formula; symmetry; system; method; result
Al3BP2As2; R3m; neutral As antisite on the P site (AsP) (site 1 of 2), 32-atom cell, from the pure elements; r2SCAN meta-GGA; defect formation energy 0.37 eV
Pt2Cu; -; (0001) thin film, about 13 Å thick, with Pd for the outermost Pt; PBEsol+SOC; density of states within about 0.2 eV of the Fermi level 0.919 states/eV per atom
Ti2TaGe(110) surface; P4/mmm; 7.0 Å film; HSE12+SOC; calculated band gap 0.00 eV
Sr2CuGe2O7; P-421m; -; HSE06 hybrid DFT; calculated band gap 3.51 eV